At the DFT (r2SCAN) level, an interstitial Au atom in 4H-silicon carbide (P6_3mc, No. 186) (4H phase, q = -1, Si lattice site with 4 Si–C distances of 1.88–1.89 Å) (remark: such values missed their lab check) shows an initial-state E_B(defective) − E_B(pristine) for C 1s, averaged over 2 atoms 1.9 Å from the defect center of 0.06 eV, an initial-state shift in C 1s core-electron binding energy (ΔCEBE) from its perfect-crystal value, for a single atom 2.7 Å from the defect center of -0.93 eV, an initial-state shift in C 1s core-electron binding energy (ΔCEBE) from its perfect-crystal value, for a single atom 2.8 Å from the defect center of -1.06 eV, a carbon 1s initial-state core-level shift (CLS) in binding energy with respect to the pristine crystal, for the one atom with the lower value among 2 inequivalent types 2.9 Å from the center of the defect of -0.23 eV, an initial-state C 1s core-level shift (CLS, binding-energy scale) from pristine bulk for one atom in the shell 2.9 Å from the defect center, higher in value of the shell's 2 site classes of 0.97 eV and an initial-state E_B(defective) − E_B(pristine) for C 1s, averaged over 2 atoms 5.3 Å from the defect center of -0.54 eV.